DFT results

1. monoclinic Na2ScCrSe4 (space group P2/m, no. 10): PBEsol+DMFT largest lasting magnetic moment of any d shell in the paramagnetic regime 3.264 Bohr magnetons, maximum short-time (τ = 0) d-shell moment 3.455 Bohr magnetons
2. (10-10)-oriented hexagonal MoCo5 surface (space group P-62m, no. 189), 7.5 Å thick layer: HSE06 calculated band gap 0.00 eV
3. tetragonal Sr2Ca (space group I4/mmm, no. 139): AM05 near-Fermi-level density of states (DOS, window half-width ≈ 0.2 eV) 1.310 states/eV per atom
4. tetragonal LaRhAl5 (space group P4/mmm, no. 123), neutral interstitial hydrogen (H_i), 28-atom supercell: HSE06 near-Fermi-level density of states (DOS, window half-width ≈ 0.4 eV) 0.242 states/eV per atom